DFT results

| formula | space group | system | theory | result |
|---|---|---|---|---|
| Sc2RuInC (110) surface | P4/mmm, no. 123 | terminated by 2 Sc, with RuInC beneath | DFT-r2SCAN | vacuum work function 3.32 eV |
| SnVO2 | R-3m | - | DFT-r2SCAN | distance between the nearest vanadium and oxygen atoms 2.04 Å; distance between the nearest tin and oxygen atoms 2.29 Å |